Crystal  Space group  System  Functional  Remark  Result
InAlMo₂O₈  P3̄m1, No. 164  -  r²SCAN  -  direction-averaged optical dielectric constant 3.489; mean long-wavelength refractive index 1.868; ne − no -0.090
InGa₄N₅  R3m, No. 160  -  GGA-PBEsol  doubtful  direction-averaged optical dielectric constant 6.908; mean long-wavelength refractive index 2.628
SrS3  Pc  -  r²SCAN  -  direction-averaged optical dielectric constant 4.886; mean long-wavelength refractive index 2.211
Pb₂HgO₂Cl₂  C2/m, No. 12  -  r²SCAN  -  direction-averaged optical dielectric constant 4.776; mean long-wavelength refractive index 2.185
GaAlSe₃  Cc, No. 9  in the GaAlS₃ lattice  GGA-PBEsol  -  direction-averaged optical dielectric constant 8.249; mean long-wavelength refractive index 2.872
Mg2CdZn2Se5  R3m  +1.5% biaxial strain in the (0001) plane, other dimensions held  GGA-PBEsol  doubtful  direction-averaged optical dielectric constant 6.432; mean long-wavelength refractive index 2.536
CsRb₃Au₂Bi₂  Pm, No. 6  -  r²SCAN  doubtful  direction-averaged optical dielectric constant 7.266; mean long-wavelength refractive index 2.696
BaWS₄  I4₁/a, No. 88  -  r²SCAN  -  direction-averaged optical dielectric constant 5.138; mean long-wavelength refractive index 2.267
KTlCu4Nb2S8  Pm  +1% biaxial strain in the (100) plane  r²SCAN  -  direction-averaged optical dielectric constant 5.549; mean long-wavelength refractive index 2.356
Zr₂Pt₂GeSn  R3m, No. 160  -  GGA-PBEsol  doubtful  direction-averaged optical dielectric constant 17.27; mean long-wavelength refractive index 4.155
MgZn₃Se₃Te  Amm2, No. 38  +3% equibiaxial strain in (001)  GGA-PBEsol  doubtful  direction-averaged optical dielectric constant 7.203; mean long-wavelength refractive index 2.684
AlNbO₄  Cmmm, No. 65  -  r²SCAN  -  direction-averaged optical dielectric constant 4.705; mean long-wavelength refractive index 2.169